Task: estimate the r2SCAN shifted to the HSE06 gap result for RbLiGa2H8 (R-3).
Answer: refractive index in the long-wavelength limit 1.68, electronic contribution to the dielectric constant 2.81, index of refraction n for 589 nm light 1.71, zero-frequency electronic birefringence Δn(0) 0.009, Δn(589 nm) 0.009 and Abbe number V_d 31